Simulation summary

According to scattering in proportion to the density of states in r2SCAN with spin-orbit coupling, RhPTe (P213) (temperature: 600, doping: 21) has an n-type Seebeck coefficient S (n = 10²¹ cm⁻³, T = 600 K, τ⁻¹ ∝ DOS) of -132 uV/K and a p-type Seebeck coefficient S (p = 10²¹ cm⁻³, T = 600 K, τ⁻¹ ∝ DOS) of 25 uV/K.